First-principles data

formula	space group	system	theory	remark	result
zinc-blende InP	F-43m	P on In's site, charge +2, atom: In with 4 P at 2.54 to 2.68 Å, 4.1 Å from the defect	r2SCAN	-	Bader charge of In (ground state) 0.82 e; change in the Bader charge of In (from the perfect crystal) 0.00 e
amorphous InGaZnO4 of low density (4.75 g/cm³)	-	In atom (bonded to 5 O; 3.73 Å from the defect) at interstitial H (charge -1; as H on metal; nearest metals Ga at 1.6 Å, In at 2.6 Å, Zn at 2.7 Å, In at 3.4 Å and Ga at 3.6 Å)	r2SCAN	not checked against measurements; a learned potential made the glass; usually not the lowest form at this charge; without the cell's charged background, about 0.2 eV higher per unit of positive charge; with the core hole its sign may differ	initial-state In 1s binding-energy shift (relative to its element's mean in the defect-free film) 0.12 eV; initial-state In 1s binding-energy shift (relative to the same atom without the defect) -0.18 eV
monoclinic hafnium oxide	-	hydrogen incorporated on the oxygen sublattice (H_{O}), O site with CN = 3, q = +1, defect conc. 1E20/cm3, excl. free-carrier scattering, direction-averaged	r2SCAN + T-matrix and Boltzmann transport	this method missed its lab check on dopants that give free carriers; the defect's scattering is probably a little low; the host's anharmonic force constants fit less well than usual	lattice thermal conductivity at 200 K 18.9 W/(m K); lattice thermal conductivity at 400 K 8.98 W/(m K); lattice thermal conductivity at 600 K 6.09 W/(m K)
H-covered Ni(111) at a coverage of 6.4 H atoms/nm², starting from the clean surface	-	A = 0.62 nm² per surface cell	r2SCAN+rVV10	from a provisional projection	mean H-Ni ICOHP (added H bonded to 3 Ni, in an fcc hollow) -1.50 eV; mean H-Ni bond order ICOBI (added H bonded to 3 Ni, in an fcc hollow) 0.21
Al₃Ni₂Y	P6/mmm	DFT-r2SCAN optimised crystal structure	LAK + Boltzmann transport with a constant mean free path	not checked against measurements	transverse orbital magnetoresistance Δρ/ρ (averaged over three axes, with field times mean free path at 100 T nm) 5.9 %; transverse orbital magnetoresistance Δρ/ρ (averaged over three axes, with field times mean free path at 1000 T nm) 100 %; longitudinal orbital magnetoresistance Δρ/ρ (averaged over three axes, with field times mean free path at 100 T nm) 2.6 %; longitudinal orbital magnetoresistance Δρ/ρ (averaged over three axes, with field times mean free path at 1000 T nm) 30 %
Σ3 (11-1)/(-1-15)[1-10] asymmetric tilt grain boundary in rock-salt TiN	-	-	r2SCAN + Landauer transport	this method missed its lab check on pure metals' clean boundaries; a lower structure may exist; may not be converged	specific resistance 1.83 fΩ m²; mean electron reflection probability (incident from the (11-1) grain) 71.3 %; mean electron reflection probability (incident from the (-1-15) grain) 67.8 %; Landauer conductance per area 0.3798 ×10¹⁵ S/m²
H_i defect in amorphous In-Ga-Zn oxide, cation ratio In:Ga:Zn = 2:1:3	-	+1 charge, hydroxyl H on an O linked to In at 2.15, 2.17, 2.40 Å, next O at 1.72 Å from H	r2SCAN	a learned potential made the glass; this method's wavenumbers just missed their lab check	harmonic O-H stretch wavenumber 3141 cm-1; O-H bond length 0.994 Å; Bader charge of H 0.63 e
a-HfO₂/a-InGa₃Zn₂O₈ stack	-	In atom (bonded to 4 O at 2.09 to 2.36 Å and 1 In at 2.99 Å; 1.9 Å from the defect's centre; 3.5 Å into the amorphous InGa3Zn2O8 from the interface) at an O vacancy (charge 0; 4.1 Å into the amorphous InGa3Zn2O8 from the interface) in a stack	HSE06 ΔSCF	atoms' shifts narrowly missed their lab check; one small model of the interface; includes a wider rearrangement of the stack	core-level In 3d binding-energy shift (relative to the same atom without the defect) -0.38 eV
2L MoSe₂ (R-type, midpoint of the AbA BcB → AbA CaC path)	-	P⊥ = 0.5 GPa, sites bottom → top, anions uppercase	r2SCAN+rVV10	not checked against measurements	energy (enthalpy) relative to AbA BcB stacking 18.21 meV per unit cell; interlayer spacing between the facing atomic planes 3.292 Å
single Cu adatom on uncoated RuO₂(110)	-	-	r2SCAN+rVV10	this method missed its lab check on metal adatoms; the slab's magnetism may be an artefact	adsorption energy from the free atom (negative if bound) -2.640 eV
ZnSe (zinc selenide)	F4̄3m	Shockley partial of 90° character, b = 1/6⟨112⟩, ξ ∥ ⟨110⟩, (111) glide plane, most favourable core geometry identified, periodic array of dipoles with cores spaced 19 Å	HSE06 on r2SCAN geometries	this method missed its lab check; may be wrong, to judge by measurements	highest filled level above the bulk valence band (over both cores, with a bulk gap of 2.42 eV) 1.46 eV; lowest empty level above the bulk valence band (over both cores, with a bulk gap of 2.42 eV) 2.09 eV
clean Cu(111)	-	reaction [C6H4N3]* + HfCp(NMe2)3 → NMe2* + [C6H4N3]Hf(C5H5)(NMe2)2* (HfCp(NMe2)3 = (cyclopentadienyl)tris(dimethylamido)hafnium) at a full inhibitor layer of benzotriazole (bound by benzotriazole → C6H4N3* + ½ H2; 4.7 per nm²), 1.48 nm² periodic slab, gas held at 10 Pa	transition-state theory on rev-vdW-DF2//r2SCAN+rVV10	not checked against measurements; a structure isn't fully relaxed; a surface atom is drawn up, over an unknown barrier; from a constrained structure, not a true saddle; the final products' energy is unknown; with estimated vibrations	log10 of the net rate per site in s⁻¹, ignoring competing reactions (150 °C) -81.5; log10 of the net rate per site in s⁻¹, ignoring competing reactions (250 °C) -66.9; log10 of the net rate per site in s⁻¹, ignoring competing reactions (350 °C) -57.1
F-covered Mo(110) at a coverage of 10.7 F atoms/nm², starting from the clean surface	-	A = 0.84 nm² per surface cell	r2SCAN+rVV10	this method missed its lab check on level shifts	work function 5.93 eV; change in work function from the unmodified surface 1.27 eV
elementary step CH₃CNHCH* + * → CH₃CNHC* + H* on Ru(0001)	-	-	r2SCAN+rVV10//rev-vdW-DF2	not checked against measurements	reaction energy (each species adsorbed separately) -0.44 eV
GeH₄ adsorbed on the bare (111) facet of Rh	-	coverage 1.01 per nm², reacted: split into GeH (on Rh) and 3 × H (on Rh), 3 Ge-H bonds opened	rev-vdW-DF2	the same calculation in r2SCAN+rVV10 missed its lab check	reactive adsorption energy from the gas (negative if exothermic) -3.63 eV
splitting of adsorbed CH₃I into adsorbed CH₃ and one iodine adatom on the silicon-terminated (210) face of TiSi (axis lengths b < c < a)	-	-	RPBE//rev-vdW-DF2	not checked against measurements	reaction energy (each species adsorbed separately) -0.53 eV
alpha-quartz SiO2	P3221	F on O's site next to interstitial H, charge -1, spin 1/2, about C1 symmetry, nucleus: Si with 3 O at 1.64 to 1.66 Å, 1 H at 1.82 Å and 1 Si at 2.58 Å, with the most spin	HSE06	this charge is never the stable one; the isotropic part lacks core polarization	isotropic ²⁹Si hyperfine coupling a -778 MHz; axial ²⁹Si hyperfine coupling b (A∥ = a + 2b) -37.8 MHz
GaN in the flat-layer P6_3/mmc-type hexagonal structure (planarity imposed), 16.7% of cation sites occupied by Y	-	in-plane lattice fixed to that of wurtzite (0001) at -1% biaxial strain, one Ga₄₀Y₈N₄₈ special quasirandom structure	PBEsol	not checked against measurements	energy relative to the wurtzite film 463.5 meV per formula unit
aqueous cleavage of the Si-Ge bond of Si(OSiH3)2(GeH3)-GeH3 (a cluster model of SiGe under its native oxide) by F⁻	-	associative pathway, 3 additional explicit waters, etchant concentration 1 mol/L	ωB97M-V/SMD//B3LYP-D4	this method missed its lab check	Gibbs energy of the reactant complex relative to the separated reactants (25 °C) 42.6 kJ/mol; Gibbs energy of the first intermediate relative to the separated reactants (adduct, 25 °C) 23.4 kJ/mol; Gibbs energy of the second transition state relative to the separated reactants (Si-Ge breaks, 25 °C) 37.5 kJ/mol; Gibbs energy of the second intermediate relative to the separated reactants (with the bond broken and a new group on the center, 25 °C) 13.4 kJ/mol; Gibbs energy of the third intermediate relative to the separated reactants (with the bond broken and a new group on the center, 25 °C) 33.2 kJ/mol; Gibbs energy of the product complex relative to the separated reactants (25 °C) -73.8 kJ/mol
an O vacancy near the interface of amorphous HfO2 on amorphous InGaZnO4	-	0.7 Å into the amorphous InGaZnO4 from interface 1, at a site bonded to 1 Hf + 1 In + 1 Zn	HISS	one site in one model; a nearby site is lower; a lower state of another sort isn't counted; a lower structure may be missing; the same calculation in HSE06 missed its lab check	effective correlation energy U (charge +1) -0.68 eV
wurtzite AlN with Mg on 4.17% of the cation sites and O on 4.17% of the anion sites	-	stress-free, one quasi-random Al46Mg2N46O2 cell	r2SCAN	-	static permittivity perpendicular to c (at fixed strain) 7.73; static permittivity along c (at fixed strain) 9.23
gaseous Hf(MeCp)2Me(OMe)	-	name: methoxo(methyl)bis(methylcyclopentadienyl)hafnium	binary-encounter-Bethe (BEB) theory on Hartree-Fock orbitals with an ωB97M-V threshold	not checked against measurements; Hartree-Fock's electronic state may differ from DFT's	electron-impact ionization rate coefficient (Maxwellian electrons, kT = 2 eV) 1.4e-15 m³/s; electron-impact ionization rate coefficient (Maxwellian electrons, kT = 3 eV) 9.3e-15 m³/s; electron-impact ionization rate coefficient (Maxwellian electrons, kT = 5 eV) 5.4e-14 m³/s; electron-impact ionization rate coefficient (Maxwellian electrons, kT = 10 eV) 2.6e-13 m³/s
zinc–lead neutral-atom pair in isolation	-	lowest state found, E(AB) − E(A) − E(B)	scalar-relativistic PBE0	not checked against measurements; lacks spin-orbit coupling, which matters here	interaction energy (1.1 Å apart) 131.5 eV; interaction energy (1.2 Å apart) 83.43 eV; interaction energy (1.3 Å apart) 53.39 eV; interaction energy (1.4 Å apart) 34.42 eV; interaction energy (1.5 Å apart) 22.25 eV; interaction energy (1.6 Å apart) 14.35 eV
surface dissociation step SiClN(CH₃)₂* + * → SiN(CH₃)₂* + Cl* on Ni/Si-terminated NiSi(111)	-	-	optB88-vdW//rev-vdW-DF2	the same calculation in rev-vdW-DF2 missed its lab check; the surface itself rearranges	activation barrier from the adsorbed reactant 0.71 eV